Computed values

Task: estimate the RPBE//rev-vdW-DF2 result for the reaction Ru(EtCp)2* → Ru(EtCp)* + (EtCp)* on Al-terminated RuAl(100) precovered with 1.2 (EtCp) per nm² (1.61 nm² cell) (remark: the barrier may be too high, as the path starts above the reactants' lowest state; the layer rearranges into a higher form than its reference, and a lower one may exist; the search may have missed a lower arrangement of the layer; the saddle is mainly another motion than the bond's breaking; the reactant is unbound in this method, so this means little).
Answer: activation energy (E<sub>a</sub>) relative to the adsorbed reactant state 2.80 eV

Q: What does HSE06 on r2SCAN geometries give for an O atom (bonded to 4 In; 2.96 Å from the defect) at an O vacancy (charge +2; the missing O was bonded to 3 In; nearest metals In at 2.5 Å, In at 2.6 Å, In at 2.9 Å, Ga at 3.1 Å and In at 3.2 Å) in a-In-Ga-O (cation ratio In:Ga = 3:1) (remark: such values missed their lab check; a learned potential made the glass; includes a lasting rearrangement of the glass)?
A: The nuclear quadrupole coupling constant C_Q of ¹⁷O is -3.79 MHz.